Simulation summary

| formula | symmetry | case | method | E_vac − E_F [eV] |
|---|---|---|---|---|
| CaHg8 | I4/mmm | (100) surface | DFT (r2SCAN) | 3.99 |
| Fe6Ga | C2/m | (110) surface | DFT (r2SCAN) | 4.29 |
| Ca3InN (111) surface | Pm-3m | - | DFT (r2SCAN) | 3.38 |
| Ti3Nb2Mo (101) surface | P21/m | - | DFT (r2SCAN) | 3.43 |